Calculated properties

Calculations on the (001) surface of anhydrite (CaSO4) (space group Cmcm) (ending in O over CaSO2, from the bulk band edges) with HSE06 yield an E_vac − E_VBM of 8.61 eV.
Calculations on the (110) facet of V3Ga2MgO8 (space group C2/m, no. 12) (top layer V, then Ga, from the bulk band edges) with HSE06 yield an E_vac − E_VBM of 4.68 eV.